Computed values

Calculations on solid Sn(Me)3(OH) (chain structure, space group P21, an ordered model of a disordered crystal) with r²SCAN-D4//rev-vdW-DF2 (remark: the same calculation in rev-vdW-DF2 missed its lab check on differences between like compounds; melting and decomposition are ignored; this method overstates metal-organics' vapor pressures, on average over tenfold) yield a log10 of the vapor pressure in Pa (0 °C) of -1.0, a log10 of the vapor pressure in Pa (25 °C) of 0.4, a log10 of the vapor pressure in Pa (50 °C) of 1.6, a log10 of the vapor pressure in Pa (100 °C) of 3.6 and a sublimation temperature at a vapor pressure of 1 Torr of 334 K.
With rev-vdW-DF2, we obtain for solid Co(C9H15O2)3 (C9H15O2 has SMILES CCCCC(C(C)=O)=C(C)[O-]) (molecular crystal, space group P-1, 2 formula units per primitive cell) (remark: this method missed its lab check on differences between like compounds; melting and decomposition are ignored; this method overstates metal-organics' vapor pressures, on average over tenfold; a very soft mode may overstate the entropy and pressure; this functional's sublimation energies depend on the pseudopotentials) a log10 of the vapor pressure in Pa (25 °C) of -13.0, a log10 of the vapor pressure in Pa (200 °C) of -0.1, a log10 of the vapor pressure in Pa (250 °C) of 1.9, a log10 of the vapor pressure in Pa (300 °C) of 3.7 and a sublimation temperature at a vapor pressure of 1 Torr of 528 K.
With rev-vdW-DF2, we obtain for solid Ru(C5Me5)(C5H7N2) (C5H7N2 has SMILES Cc1cc(C)[n-]n1) (molecular crystal, space group P212121, 4 formula units per primitive cell) (remark: this method missed its lab check on differences between like compounds; melting and decomposition are ignored; this method overstates metal-organics' vapor pressures, on average over tenfold; a very soft mode may overstate the entropy and pressure; this functional's sublimation energies depend on the pseudopotentials) a log10 of the vapor pressure in Pa (25 °C) of -3.1, a log10 of the vapor pressure in Pa (75 °C) of -0.2, a log10 of the vapor pressure in Pa (125 °C) of 1.9, a log10 of the vapor pressure in Pa (175 °C) of 3.6 and a sublimation temperature at a vapor pressure of 1 Torr of 403 K.
With r²SCAN-D4//rev-vdW-DF2, we obtain for solid W(C3H5N)(MeCN)Cl4 (C3H5N has SMILES C=CC[N-2]) (molecular crystal, space group P21, 2 formula units per primitive cell, an ordered model of a disordered crystal) (remark: the same calculation in rev-vdW-DF2 missed its lab check on differences between like compounds; melting and decomposition are ignored; this method overstates metal-organics' vapor pressures, on average over tenfold; a free molecule has an imaginary mode) a log10 of the vapor pressure in Pa (25 °C) of -4.3, a log10 of the vapor pressure in Pa (125 °C) of 1.2, a log10 of the vapor pressure in Pa (175 °C) of 3.1, a log10 of the vapor pressure in Pa (225 °C) of 4.5 and a sublimation temperature at a vapor pressure of 1 Torr of 421 K.
With PBE0-D4//rev-vdW-DF2, we obtain for solid Si2H6O (SMILES [SiH3]O[SiH3]) (molecular crystal, space group P212121, 4 formula units per primitive cell) (remark: the same calculation in rev-vdW-DF2 missed its lab check on differences between like compounds; melting and decomposition are ignored) a log10 of the vapor pressure in Pa (-150 °C) of -4.0, a log10 of the vapor pressure in Pa (-100 °C) of 1.4, a log10 of the vapor pressure in Pa (-50 °C) of 4.3, a log10 of the vapor pressure in Pa (25 °C) of 6.8 and a sublimation temperature at a vapor pressure of 1 Torr of 183 K.
Calculations on solid C8H12GeO8 (SMILES CC(=O)[O][Ge]([O]C(C)=O)([O]C(C)=O)[O]C(C)=O) (molecular crystal, space group P-421c, 2 formula units per primitive cell, hypothetical packing copied from the Si analogue) with r²SCAN-D4//rev-vdW-DF2 (remark: the same calculation in rev-vdW-DF2 missed its lab check on differences between like compounds; melting and decomposition are ignored) yield a log10 of the vapor pressure in Pa (25 °C) of -2.4, a log10 of the vapor pressure in Pa (100 °C) of 1.3, a log10 of the vapor pressure in Pa (150 °C) of 3.0, a log10 of the vapor pressure in Pa (200 °C) of 4.3 and a sublimation temperature at a vapor pressure of 1 Torr of 397 K.
Calculations on solid Rh(hfac)(C2H4)2 (molecular crystal, space group Pnma, 4 formula units per primitive cell) with rev-vdW-DF2 (remark: this method missed its lab check on differences between like compounds; melting and decomposition are ignored; this method overstates metal-organics' vapor pressures, on average over tenfold; this functional's sublimation energies depend on the pseudopotentials) yield a log10 of the vapor pressure in Pa (-25 °C) of -1.3, a log10 of the vapor pressure in Pa (25 °C) of 1.7, a log10 of the vapor pressure in Pa (75 °C) of 3.8 and a sublimation temperature at a vapor pressure of 1 Torr of 307 K.
Calculations on HgI₂ as a crystalline solid (molecular crystal, space group Cmc21, 2 formula units per primitive cell) with r²SCAN-D4//rev-vdW-DF2 (remark: the same calculation in rev-vdW-DF2 missed its lab check on differences between like compounds; melting and decomposition are ignored) yield a log10 of the vapor pressure in Pa (25 °C) of -0.1, a log10 of the vapor pressure in Pa (100 °C) of 2.5, a log10 of the vapor pressure in Pa (150 °C) of 3.7, a log10 of the vapor pressure in Pa (200 °C) of 4.6 and a sublimation temperature at a vapor pressure of 1 Torr of 361 K.